First-principles data

Ru(0001), with a full layer of H in fcc hollows versus methylated amorphous SiO2 (a model of SiOCH), with 2.8 Si-CH3 and 1.4 OH per nm², initial uptake of bis(ethylcyclopentadienyl)ruthenium after the inhibitor (dimethylamino)trimethylsilane (100 Pa; a full layer wherever it stays), precursor at 10 Pa by transition-state theory on r²SCAN+rVV10 (no better than guessing on published processes) (remark: this method missed its lab check on sticking probabilities; first steps on ideal surfaces, not a film's selectivity; one patch of a glass that a learned potential made; the slab may have a lower form; this approach missed its lab check on selectivity; uptake on H-covered Ru may be too high) -> log10 of the uptake rate on H-covered Ru over that on SiOCH (150 °C) 15.6, log10 of the uptake rate on H-covered Ru over that on SiOCH (250 °C) 11.6, log10 of the uptake rate on H-covered Ru over that on SiOCH (350 °C) 9.1